When the C_{O}-Ge_{Si} associate in α-quartz SiO2 (charge 0, spin 1, about C1 symmetry, nucleus: O with 2 Si at 1.61 Å, 3.22 Å from the atom with the most spin) is calculated with HSE06, the integrated p spin density inside the atomic PAW sphere is 0.007 electrons.